Calculated properties

Within MACE-MPA-0 (machine-learned potential), scandium orthoniobate in No. 65 (on the lattice of GaNbO4) is found to have a lowest ω_opt(Γ) (< 0 if imaginary) of -56.28 1/cm.